When the (1 0 0) theta-Al$_2$O$_3$ surface (space group C2/m, monoclinic) (17.4 Å slab) is calculated with PW91, the calculated bandgap is 4.24 eV. In the lab, bulk Al2O3 (θ, C2/m) shows a band gap of 7.4 eV.

When a neutral Ir vacancy in IrO2 (space group P42/mnm) (24-atom cell, O-rich) is calculated with DFT-PBEsol, the formation energy is 0.43 eV.

We ran DFT-PBE on the (1 0 0) YFe$_2$B$_2$ surface (space group I4/mmm, tetragonal) (7.2 Å slab) and found that its average DOS within approximately ±0.2 eV of the Fermi level is 0.613 states/eV per atom, its DOS spin polarization near E$_F$ is -28.33 % and its maximum local spin moment is 1.548 μ_B.

We ran MACE-MPA-0 (machine-learned potential) on Cu$_6$SbAsSe$_8$ (space group Amm2, orthorhombic) and found that its K$_0$ is 54 GPa.

When the (1 0 0) HfVO$_4$ surface (space group P$\bar{4}$2$_1$m, tetragonal) (9.3 Å slab) is calculated with WC (remark: doubtful: differences from other cells or methods may come from unequal k-meshes, smearings or other settings), the DOS spin polarization near E$_F$ is 99.99 %.

We ran DFT-PBE on $\mathrm{V_{Ta}}^{×}$ in TaMoN$_2$ (space group P6$_3$/mmc, hexagonal) (32-atom cell, chemical potentials of the pure elements) and found that its formation energy is 3.22 eV.

We ran DFT-PBEsol on the (11$\bar{2}$0) TaPbSe$_2$ surface (space group P$\bar{6}$m2, hexagonal) (8.5 Å slab) (remark: doubtful) and found that its average DOS within approximately ±0.2 eV of the Fermi level is 0.459 states/eV per atom.

When a neutral F interstitial in PbS (space group P63mc) (36-atom cell, Pb-rich) is calculated with r2SCAN+rVV10 (remark: doubtful), the formation energy is -2.44 eV.